As1 Be1 P1 Si1 in I2_12_12_1, Si-site Nb
functional: r²SCAN with HSE06 band edges
ZPL energy for electron capture by the +1 charge state: 0.98 eV
Franck–Condon shift for electron capture at charge +1: 0.09 eV
PL band maximum ħω_max for radiative capture of a CBM electron in charge state +1: 0.89 eV
emission bandwidth at 300 K for electron capture by a center of charge +1: 0.16 eV

Ge2Sb2S5 in P-3m1
functional: r²SCAN+rVV10
mean atomic volume: 23 Å3/atom

CdI2-type hafnium disulfide, S-site F
functional: HSE06
ε(0/+) − Ev: 1.86 eV
donor ionization energy (0/+): 0.02 eV

Ba4 O10 Ti3 in Fmm2, (110) facet, terminated by a half-occupied layer of O, with a half-occupied layer of O, BaO, Ti, a half-occupied layer of O and BaO beneath
functional: r2SCAN
O surface-atom displacement along the outward normal, referenced to the slab center: -0.26 Å